Computed values

- free-standing ZrO2 slab (parent phase: polar orthorhombic Pca21, orientation: (001), cation layers: 6), Ps along c, 1 × (NH2⁻ on the + face, H⁺ on the − face) adsorbed per cell of area 27 Å²: r²SCAN+rVV10 (remark: not checked against measurements) polar displacement in the film's middle as a share of the bulk's (along the bulk's direction) 110 %, polar displacement of the cations relative to the anions in the film's middle (in-plane magnitude) 0.010 Å, polar displacement of the cations relative to the anions in the film's middle (toward the positive face) 0.319 Å
- a free-standing (0001) film of 6 cation layers cut from wurtzite (P63mc) GaN, bare: r²SCAN+rVV10 (remark: not checked against measurements) polar displacement in the film's middle as a share of the bulk's (along the bulk's direction) 90 %, polar displacement of the cations relative to the anions in the film's middle (in-plane magnitude) 0.000 Å, polar displacement of the cations relative to the anions in the film's middle (toward the positive face) 0.574 Å
- free-standing HfO2 slab (parent phase: polar orthorhombic Pca21, orientation: (110), cation layers: 10), bulk P ∥ c, clean slab: r²SCAN+rVV10 (remark: not checked against measurements) polar displacement in the film's middle as a share of the bulk's (along the bulk's direction) 100 %, polar displacement of the cations relative to the anions in the film's middle (in-plane magnitude) 0.287 Å, polar displacement of the cations relative to the anions in the film's middle (out-of-plane magnitude) 0.000 Å
- free-standing Hf0.5Zr0.5O2 slab (parent phase: polar orthorhombic Pca21, orientation: (001), cation layers: 8), polar axis: c, ordering: alternate Hf and Zr planes, adsorbates per 26 Å²: 1 OH⁻ on positive face, 1 H⁺ on negative face: r²SCAN+rVV10 (remark: not checked against measurements) polar displacement in the film's middle as a share of the bulk's (along the bulk's direction) 109 %, polar displacement of the cations relative to the anions in the film's middle (in-plane magnitude) 0.003 Å, polar displacement of the cations relative to the anions in the film's middle (toward the positive face) 0.315 Å